Computed values

Compound; Space group; Case; Method; Remark; Surface energy [J/m2]
ZrGaAlSi; I-4m2; (101)-oriented surface; r2SCAN meta-GGA; -; 1.17
Cd2GeTe4; P-42m; (110)-oriented surface; r2SCAN+rVV10; -; 0.46
Ca5Si2O8(O2); P21/c; (10-3)-oriented surface; r2SCAN meta-GGA; -; 0.99
Sr8Hf3Ge5O24; Pm-3m; (210) surface; r2SCAN meta-GGA; -; 1.44
Ta4Fe3; P6/mmm; (10-13)-oriented surface; r2SCAN meta-GGA; -; 2.89
pyrochlore bismuth platinate; -; (111)-oriented surface; r2SCAN meta-GGA; may be polar; 1.16
Ba2Sr2Ti2Nb4O13; Fmm2; (100)-oriented surface; r2SCAN meta-GGA; -; 0.47
InGa3As4; P-43m; (331) surface; r2SCAN+rVV10; may be polar; 0.95
RbPb12MoS14; R-3; (2-1-13)-oriented surface; r2SCAN+rVV10; -; 0.40
Y3Pd2; R-3; (11-20)-oriented surface; r2SCAN meta-GGA; -; 1.10
CaHfO3; Im-3; (100) surface; r2SCAN meta-GGA; -; 2.99
nitrate of potash; R-3c; (01-18)-oriented surface; r2SCAN+rVV10; perhaps lowered by a distortion; 0.14